DFT results

Ti$_2$Sr$_2$O$_5$ [P4/mmm], C$_{i}^{0}$ center, 36 atoms per supercell by r2SCAN -> density of states within about 0.4 eV of the Fermi level 0.260 states/eV per atom
L12 Pt$_3$Cr, Ta$_{Pt}$ center, 1 of 24 replaced by r2SCAN -> density of states within about 0.4 eV of the Fermi level 0.950 states/eV per atom, spin polarisation near the Fermi level 52.24 %, net spin moment of the cell 25.83 μB, largest spin moment on one atom 3.286 μB
SrLaCu2As2 [P-3m1], Ta substituting for Sr, 1 in 4 by HISS -> density of states within about 0.4 eV of the Fermi level 0.355 states/eV per atom
Ti$_5$Ge$_3$O [P6$_3$/mcm], vanadium incorporated on the titanium sublattice (8-fold site), 1 of 20 replaced by r2SCAN -> density of states within about 0.4 eV of the Fermi level 0.523 states/eV per atom
Ti3Rh4In [C2/m] by HISS -> density of states within about 0.4 eV of the Fermi level 0.419 states/eV per atom
A15 Ti3Ir [Pm-3n], W substituting for Ti, 1 in 24 by PBEsol -> density of states within about 0.4 eV of the Fermi level 1.231 states/eV per atom
Ti2RhPtCu2Al2 [P-4m2], Ag substituting for Pt, 1 in 4 by HSE06 -> density of states within about 0.4 eV of the Fermi level 0.396 states/eV per atom
VMoS$_3$Se [P3m1] by r2SCAN+rVV10 -> density of states within about 0.4 eV of the Fermi level 0.155 states/eV per atom, spin polarisation near the Fermi level -46.53 %, largest spin moment on one atom 0.956 μB